| Crystal | Space group | System | Functional | Remark | Result |
|---|---|---|---|---|---|
| Fe2AuPdNi4 | P4/mmm | - | PBEsol | - | shear modulus (Hill average) 90.44 GPa; Young's modulus (Hill average) 237.0 GPa; elastic constant C11 290.0 GPa; elastic constant C12 155.9 GPa; elastic constant C13 175.4 GPa; elastic constant C33 279.6 GPa |
| IrFe5 | Amm2, No. 38 | - | SevenNet-0 (machine-learned potential) | doubtful: it relaxed to a cell whose proportions differ from the given one's by over 8% | shear modulus (Hill average) 38.79 GPa; Young's modulus (Hill average) 107.7 GPa; Poisson's ratio (Hill average) 0.388; longitudinal speed of sound in a polycrystal 4.431 km/s; transverse speed of sound in a polycrystal 1.893 km/s; elastic Debye temperature 277.8 K |
| Co4Zr3Ge4 | Immm, No. 71 | - | PET-OMat-S (machine-learned potential) | - | shear modulus (Hill average) 86.67 GPa; Young's modulus (Hill average) 219.9 GPa; Poisson's ratio (Hill average) 0.269; longitudinal speed of sound in a polycrystal 5.844 km/s; transverse speed of sound in a polycrystal 3.287 km/s; elastic Debye temperature 441.0 K |
| AlGeS3 | P-31m, No. 162 | using the InGeS3 cell parameters | PET-OMAD-S+D3(BJ) (machine-learned potential) | doubtful: a control may not isolate what it is meant to, or may not be quite as described | shear modulus (Hill average) 16.26 GPa; Young's modulus (Hill average) 39.97 GPa; elastic constant C11 110.2 GPa; elastic constant C12 25.27 GPa; elastic constant C13 2.77 GPa; elastic constant C33 19.02 GPa |
| TaPtCoZn | F-43m | - | PET-OMat-S (machine-learned potential) | not the ground state | shear modulus (Hill average) 49.50 GPa; Young's modulus (Hill average) 137.1 GPa; elastic constant C11 220.9 GPa; elastic constant C12 187.7 GPa; elastic constant C44 98.65 GPa; Poisson's ratio (Hill average) 0.385 |
| B4AlP3As2 | Imm2, No. 44 | - | GFN1-xTB (tight binding) | - | shear modulus (Hill average) 91.32 GPa; Young's modulus (Hill average) 222.0 GPa; Poisson's ratio (Hill average) 0.215; Vickers hardness (empirical estimate) 13.79 GPa; longitudinal speed of sound in a polycrystal 8.236 km/s; transverse speed of sound in a polycrystal 4.961 km/s |
| Fe5Pt4Ni4 | I4/m | - | EAM (force field) | - | shear modulus (Hill average) 36.55 GPa; Young's modulus (Hill average) 102.8 GPa; elastic constant C11 204.7 GPa; elastic constant C12 168.6 GPa; elastic constant C13 166.8 GPa; elastic constant C33 235.2 GPa |
| B2NP | Pmn21, No. 31 | - | PET-OMAD-S (machine-learned potential) | - | shear modulus (Hill average) 182.5 GPa; Young's modulus (Hill average) 429.1 GPa; Poisson's ratio (Hill average) 0.176; Vickers hardness (empirical estimate) 27.55 GPa; longitudinal speed of sound in a polycrystal 11.96 km/s; transverse speed of sound in a polycrystal 7.500 km/s |
| Pt5Fe | C2/m, No. 12 | - | MEAM (force field) | - | shear modulus (Hill average) 70.63 GPa; Young's modulus (Hill average) 194.8 GPa; Poisson's ratio (Hill average) 0.379; longitudinal speed of sound in a polycrystal 4.301 km/s; transverse speed of sound in a polycrystal 1.896 km/s; elastic Debye temperature 261.1 K |
| GaTa2 | I4/mmm, No. 139 | - | PET-OMat-S (machine-learned potential) | - | shear modulus (Hill average) 86.11 GPa; Young's modulus (Hill average) 221.2 GPa; elastic constant C11 237.2 GPa; elastic constant C12 159.9 GPa; elastic constant C13 103.3 GPa; elastic constant C33 333.0 GPa |
| TiWNi2Si2 | P21/m | - | PET-OMat-S (machine-learned potential) | - | shear modulus (Hill average) 102.3 GPa; Young's modulus (Hill average) 263.2 GPa; Poisson's ratio (Hill average) 0.287; longitudinal speed of sound in a polycrystal 6.280 km/s; transverse speed of sound in a polycrystal 3.433 km/s; elastic Debye temperature 485.7 K |
| Ti4AlSiC2 | P-6m2 | - | PET-OMat-S (machine-learned potential) | - | shear modulus (Hill average) 113.1 GPa; Young's modulus (Hill average) 270.4 GPa; elastic constant C11 289.8 GPa; elastic constant C12 79.73 GPa; elastic constant C13 67.25 GPa; elastic constant C33 323.1 GPa |
| PbGe5 | P21/m | - | MACE-MPA-0 (machine-learned potential) | - | shear modulus (Hill average) 24.73 GPa; Young's modulus (Hill average) 64.43 GPa; Poisson's ratio (Hill average) 0.303; longitudinal speed of sound in a polycrystal 3.795 km/s; transverse speed of sound in a polycrystal 2.019 km/s; elastic Debye temperature 226.7 K |
| PtFe7 | Pmmm, No. 47 | - | EAM (force field) | - | shear modulus (Hill average) 86.45 GPa; Young's modulus (Hill average) 226.7 GPa; Poisson's ratio (Hill average) 0.311; longitudinal speed of sound in a polycrystal 5.488 km/s; transverse speed of sound in a polycrystal 2.874 km/s; elastic Debye temperature 422.6 K |
| Hg3BeS2Te2 | R3m, No. 160 | - | SG4 | - | shear modulus (Hill average) 15.04 GPa; Young's modulus (Hill average) 41.16 GPa; elastic constant C11 73.39 GPa; elastic constant C12 37.36 GPa; elastic constant C13 38.07 GPa; elastic constant C33 100.7 GPa |
| Cu5Mn | Cmmm, No. 65 | - | MACE-MPA-0 (machine-learned potential) | - | shear modulus (Hill average) 45.80 GPa; Young's modulus (Hill average) 122.5 GPa; Poisson's ratio (Hill average) 0.338; longitudinal speed of sound in a polycrystal 4.751 km/s; transverse speed of sound in a polycrystal 2.352 km/s; elastic Debye temperature 339.1 K |